{"formula": "reaction SiHClI⁺(g) → SiHI(g) + Cl⁺(g)", "xc": "ωB97M-V//ωB97X-D3(BJ)", "remark": "not checked against measurements", "D(0 K) [eV]": 8.73}
{"formula": "aluminum nitride (AlN)", "case": "iron dopant on an aluminum site, charge q = 0, 2S = 5, n_def = 1×10²⁰ cm⁻³, direction-averaged", "xc": "PBEsol (partly with r2SCAN force constants) + T-matrix and Boltzmann transport", "remark": "the same calculation in r2SCAN missed its lab check; leaves out scattering by the defect's spin or reorientation", "phonon thermal conductivity at 200 K [W/m·K]": 279, "phonon thermal conductivity at 400 K [W/m·K]": 133, "phonon thermal conductivity at 600 K [W/m·K]": 89.5}
{"formula": "tetragonal hafnium silicate (HfSiO4)", "sg": "#141", "case": "hafnium vacancy, charge +2, spin 1, about C2 symmetry, nucleus: O with 1 Si at 1.63 Å and 2 Hf at 2.12 to 2.33 Å, 2.65 Å from the atom with the most spin, mean of 2 alike", "xc": "HSE06", "remark": "the state is in doubt", "p-projected spin magnetization within the atom's PAW sphere [electrons]": 0.041}
{"formula": "Si(SiH3)(PH2)(OH)-H in water", "case": "reactant, before attack at the bond written as a dash", "xc": "ωB97M-V/SMD//B3LYP-D4", "Wiberg bond index (WBI) for the Si-H bond to the departing group": 0.89, "net atomic charge of the silicon centre from intrinsic atomic orbitals [e]": 0.83, "intrinsic atomic orbital (IAO) charge of the departing hydrogen [e]": -0.17, "HOMO energy [eV]": -9.307, "LUMO energy (may be a diffuse state) [eV]": 0.944}
{"formula": "isolated system of one neutral nickel atom and one neutral strontium atom", "case": "lowest potential curve found, separated-atom asymptote set to zero", "xc": "scalar-relativistic PBE0", "remark": "not checked against measurements", "energy relative to the separated atoms at R = 0.25 Å [eV]": 10795.6, "energy relative to the separated atoms at R = 0.3 Å [eV]": 7061.4, "energy relative to the separated atoms at R = 0.35 Å [eV]": 4683.8, "energy relative to the separated atoms at R = 0.4 Å [eV]": 3255.2, "energy relative to the separated atoms at R = 0.45 Å [eV]": 2337.1, "energy relative to the separated atoms at R = 0.5 Å [eV]": 1701.9}
{"formula": "Hf2Ga", "sg": "I4/mcm", "case": "r2SCAN structure", "xc": "r2SCAN+SOC + Boltzmann transport with a constant mean free path", "remark": "the same calculation in r2SCAN missed its lab check", "ordinary Hall coefficient for B ∥ a and ω_cτ ≪ 1 at 295 K (R_H < 0 for electrons) [×10⁻¹⁰ m³/C]": 0.256, "weak-field ordinary Hall constant at 295 K for a c-axis field (positive if hole-like) [×10⁻¹⁰ m³/C]": 5.70, "direction-averaged ordinary low-field Hall coefficient R_H at 295 K (negative for electrons) [×10⁻¹⁰ m³/C]": 2.07}
{"formula": "O vacancy near the interfaces of HfO2 over SiO2 on Si(110)", "case": "1.5 Å into the amorphous HfO2 from interface 2, the first interface of SiO2 with HfO2, at a site bonded to 3 Hf, Fermi level at the VBM of Si, against O2 molecules", "xc": "r2SCAN", "remark": "one site in one model; not checked against measurements", "E_f (q = +1) [eV]": 5.59, "E_f (q = 0) [eV]": 6.15}
{"formula": "amorphous In-Ga-Zn oxide (In:Ga:Zn = 3:1:2)", "case": "O atom (bonded to 3 In; 2.84 Å from the defect) at an O vacancy holding one H (charge +1; as H on metal; the missing O was bonded to 2 In, 1 Ga and 1 Zn; nearest metals Zn at 1.8 Å, In at 2.0 Å, In at 2.1 Å, Ga at 2.8 Å and Ga at 3.5 Å)", "xc": "HSE06 on r2SCAN geometries", "remark": "such values missed their lab check; a learned potential made the glass", "oxygen-17 quadrupolar coupling C_Q [MHz]": 5.12}
{"formula": "bare MgO(100)", "case": "reaction Mg* + AlCl3(g) → [1 Al in Mg's place, with 1 Cl adsorbed]* + MgCl2(g) at a top Mg atom (originally bonded to 5 O), 1.41 nm² cell", "xc": "HSE06-D3(BJ)//r2SCAN+rVV10", "remark": "not checked against measurements", "conversion energy ΔE_conv [eV]": -0.68}
{"formula": "gas-phase reaction WF6 + SiH(OSiH3)3 → WHF5 + SiF(OSiH3)3", "case": "second reactant: a molecular model of a hydride; surface modeled: silica", "xc": "ωB97X-D3(BJ)", "distance between the newly bonded W and H atoms in the first product [angstrom]": 1.71, "Mayer bond order (MBO) of the newly formed W–H bond in the first product": 0.95, "Hirshfeld atomic charge of tungsten in product 1 [e]": 0.91, "r(Si–F) for the bond formed in the second product [angstrom]": 1.58, "second-product Mayer bond order for the newly created Si–F bond": 1.22, "Si Hirshfeld charge (reaction site, product 2) [e]": 0.63}
{"formula": "pristine Cu(111)", "case": "reaction Si(nPr)Cl3 → Si(nPr)Cl2* + Cl* (Si(nPr)Cl3 = trichloro(propyl)silane), surface cell area 0.88 nm², p = 10 Pa", "xc": "transition-state theory on r2SCAN+rVV10", "remark": "this method missed its lab check on sticking probabilities; the product can fall back, so it assumes a further step that takes 1 s", "common logarithm of the net per-site reaction rate in s⁻¹ at 150 °C, competition from other reactions ignored": -2.6, "common logarithm of the net per-site reaction rate in s⁻¹ at 250 °C, competition from other reactions ignored": -2.2, "common logarithm of the net per-site reaction rate in s⁻¹ at 350 °C, competition from other reactions ignored": -2.0, "common logarithm of the net per-site reaction rate in s⁻¹ at 450 °C, competition from other reactions ignored": -2.4}
{"formula": "gas-phase dissociative electron attachment e⁻ + MoCp2Me → MoCpMe + Cp⁻", "xc": "PBE0-D3(BJ)//ωB97X-D3(BJ)", "remark": "not checked against measurements", "thermochemical threshold E_th(0 K) [eV]": 2.33}
{"formula": "bare Mo(110)", "case": "surface Mo atom (bonded to H and 10 Mo, and to C of the adsorbate; level with the adsorbate-free surface's top heavy atom) beside intact adsorbed CoCp2, coverage 0.89 per nm²", "xc": "r2SCAN on r2SCAN+rVV10 geometries", "remark": "partly dissociated, with a bond stretched by over 18%", "initial-state Bader charge of Mo (no core hole) [e]": 0.16, "Mo Bader charge (core-hole state, incl. hole charge) [e]": -0.30}
{"formula": "fluorine interstitial (F_i) in a-In-Ga-Zn-O with In:Ga:Zn = 5:1:3", "case": "at a site where it rests at charge -1 as a fluoride ion, with F bonded to Ga at 2.01 Å, In at 2.24 Å, Zn at 2.44 Å, Fermi level at the conduction band minimum, against ½F2", "xc": "DD-PBE0", "remark": "a learned potential made the glass; not checked against measurements; one site in one model", "E_f (q = -1) [eV]": -3.43}
{"formula": "hexagonal aluminum diboride (AlB2)", "sg": "#191", "expt.": "a = 3.006, c = 3.252 Å (AlB2 type, hP3)", "xc": "RPBE", "unit-cell edge length a [angstrom]": 3.0244, "c-axis length [angstrom]": 3.3153}
{"formula": "hexagonal trititanium aluminide (Ti3Al)", "sg": "#194", "xc": "rev-vdW-DF2", "harmonic formation enthalpy at 298 K [eV/atom]": -0.282}
{"formula": "Ru–CH3CH bond cleavage in adsorbed Ru(CH3CH), giving Ru* + CH3CH*, on Ru(10-11)", "xc": "r2SCAN+rVV10//rev-vdW-DF2", "remark": "the same calculation in rev-vdW-DF2 missed its lab check; an earlier saddle may be higher", "E_a from the adsorbed reactant [eV]": 0.29}
{"formula": "adsorbed atomic N on Si-terminated TaSi2(10-12)", "xc": "rev-vdW-DF2", "remark": "the surface itself rearranges", "shortest N-Si distance (adsorbate N, surface Si) [angstrom]": 1.75, "shortest N-Ta distance (adsorbate N, surface Ta) [angstrom]": 2.00}
{"formula": "gaseous Mo(NtBu)2(NMe2)", "case": "name: bis(tert-butylimido)(dimethylamido)molybdenum", "xc": "ωB97M-V//ωB97X-D3(BJ)", "Mo 4d character of the orbital vacated on vertical ionization [%]": 58, "Mo 5s character of the orbital vacated on vertical ionization [%]": 22, "N 2p character of the orbital vacated on vertical ionization [%]": 14, "root-mean-square radius of the orbital emptied on vertical ionisation [angstrom]": 1.6}
{"formula": "amorphous HfO2 with an initial OH coverage of 6.7 nm⁻², after substitution of 1.7 OH/nm² by Cl", "case": "surface area of 1.20 nm² per cell", "xc": "r2SCAN+rVV10", "remark": "a rebuilt layer, which a real surface needn't reach; one patch of a glass that a learned potential made", "surface-modification-induced change in vacuum level relative to the electrostatic potential at the slab center [eV]": 0.57}
{"formula": "gas-phase reaction Si(OCH3)3(CH2CH2CH3) + Si(CH3)(OSiH3)3 → Si(CH3)(OCH3)2(CH2CH2CH3) + Si(OCH3)(OSiH3)3", "case": "second reactant: a molecular model of a methyl; surface modeled: a low-k organosilicate", "xc": "ωB97M-V//ωB97X-D3(BJ)", "remark": "not checked against measurements", "enthalpy of activation at 298 K (singlet pathway, from separated reactants) [kJ/mol]": 196.5}
{"formula": "polar orthorhombic (Pca21) HfO2 with Y on 3.12% of the cation sites and F on 1.56% of the anion sites", "case": "stress-free, one quasi-random Hf31YO63F cell, uniform polarization reversal with the polar and spacer layers swapping roles", "xc": "r2SCAN+rVV10", "mean displacement of the anion sublattice relative to the cation sublattice [angstrom]": 0.567, "path-averaged Z* per anion [e]": -1.93}
{"formula": "rhombohedral Ir2La3", "sg": "#148", "case": "crystal structure from r2SCAN", "xc": "PBEsol", "remark": "the structure isn't fully relaxed", "Sharvin conductance per unit area through the (0001) plane [×10¹⁵ S/m²]": 0.246, "Sharvin conductance per unit area through the (10-10) plane [×10¹⁵ S/m²]": 0.261, "Sharvin conductance per unit area through the (11-20) plane [×10¹⁵ S/m²]": 0.259, "Sharvin conductance per unit area through the (10-11) plane [×10¹⁵ S/m²]": 0.260}
{"formula": "FSG (SiOF) with 7 at.% F (modeled as Si36F8O68)", "case": "reaction Si-F + HBr → Si-Br + HF of one molecule with one Si-F bond, one representative bond, length 1.57 Å, reacting Si center with 1 F and 3 O neighbors, departing F with 1 Si", "xc": "r2SCAN+rVV10", "remark": "barely checked against measurements; the glass is a bond-switching model; probably about 0.2 eV too low, to judge by coupled cluster on molecules", "reaction barrier measured from the free molecule and the empty glass [eV]": 1.63, "activation barrier ΔE‡ referenced to the molecule's most stable precursor state at the bond [eV]": 2.04}
{"formula": "Cl⁻ formation from gaseous SnCl2(NH2)2 by electron-induced ion-pair dissociation, leaving SnCl(NH2)2⁺", "xc": "r2SCAN-D4//ωB97X-D3(BJ)", "remark": "not checked against measurements", "thermochemical threshold E_th(0 K) [eV]": 7.54}
{"formula": "Al(N(CH3)2)2(acac) on Al/Ni-terminated NiAl(110)", "case": "acac: acetylacetonate", "xc": "rev-vdW-DF2", "ΔE_ZPE upon adsorption [eV]": 0.06, "net Bader charge of the adsorbate [e]": -0.32, "ΔWF on adsorption, 1.64 nm² per adsorbate [eV]": -1.48, "highest harmonic wavenumber of the adsorbate [1/cm]": 3123}
{"formula": "amorphous ZrO2 on amorphous Al2O3", "case": "O atom (bonded to 3 Zr at 2.06 to 2.12 Å; 4.9 Å from the defect's centre; 4.0 Å into the amorphous ZrO2 from the interface) at an O vacancy (charge 0; 0.3 Å into the amorphous Al2O3 from the interface) in a stack", "xc": "r2SCAN ΔSCF on HSE06 geometries", "remark": "atoms' shifts narrowly missed their lab check; one small model of the interface", "E_B − ⟨E_B⟩ for O 1s (average taken inside the amorphous ZrO2 without the defect) [eV]": -0.22}
{"formula": "isolated system of one neutral phosphorus atom and one neutral tin atom", "case": "state: lowest found, ratio: interaction energy / unscreened nuclear repulsion energy", "xc": "scalar-relativistic r2SCAN", "remark": "not checked against measurements", "Coulomb screening factor for atoms 2 Å apart": -0.000363, "Coulomb screening factor for atoms 2.2 Å apart": -0.000551}
{"formula": "hexagonal niobium disilicide (NbSi2)", "sg": "#180", "case": "silicon self-interstitial, interstitial void site, not a split interstitial, lowest-energy configuration found", "xc": "RPBE + dilute-defect thermodynamics with r2SCAN vibrations", "remark": "not checked against measurements", "lg c_d at thermal equilibrium, 400 °C, stoichiometric material, c_d per lattice site": -22.8, "lg c_d at thermal equilibrium, 400 °C, +0.2 at.% Nb off stoichiometry, c_d per lattice site": -29.4, "lg c_d at thermal equilibrium, 400 °C, +0.2 at.% Si off stoichiometry, c_d per lattice site": -16.6}
{"formula": "wurtzite GaN", "sg": "P63mc", "case": "Fe on Ga's site next to a vacancy of Ga, charge -3, spin 5/2, about C1 symmetry, nucleus: Ga with 4 N at 1.93 to 1.96 Å, 3.18 Å from the atom with the most spin", "xc": "HSE06", "remark": "the isotropic part lacks core polarization", "⁶⁹Ga principal hyperfine coupling constant (smallest in magnitude) [MHz]": 4.51, "gallium-69 hyperfine parameter along the principal axis of second-strongest coupling [MHz]": 5.28, "⁶⁹Ga principal hyperfine coupling constant (largest in magnitude) [MHz]": 7.44}
{"formula": "rhombohedral indium gallium zinc oxide (ZnInGaO4)", "sg": "#160", "case": "zirconium dopant on a zinc site, modeled as ordered, q = +2 defects at 1E20/cm³, no phonon scattering by electrons or holes", "xc": "HSE06 (partly with r2SCAN force constants) + T-matrix and Boltzmann transport", "remark": "the same calculation in r2SCAN missed its lab check on dopants that give free carriers; the defect's scattering is probably a little low; the real, disordered material conducts heat much less well", "phonon thermal conductivity normal to the c-axis at 300 K [W/m·K]": 24.6, "lattice thermal conductivity along the c axis at 300 K [W/m·K]": 17.8}
{"formula": "Si0.5Ge0.5(100)-2×1 surface with one hydrogen atom bonded to each end of every dimer", "case": "reaction Ge2H6 → GeH3* + GeH3* (opening one of the surface's Si-Ge bonds), A = 1.22 nm² per cell", "xc": "r2SCAN+rVV10", "remark": "one random arrangement of the alloy", "Ge-Ge separation at the saddle point (bond formed in the reaction) [angstrom]": 3.31, "d_TS(Ge–Si) of the bond formed in the reaction [angstrom]": 2.67, "Ge-Ge separation in the transition state, bond broken in the reaction [angstrom]": 3.04, "Ge–Si separation at the saddle point for the bond that breaks [angstrom]": 2.73, "lower bound on the imaginary frequency of the transition state [1/cm]": 54}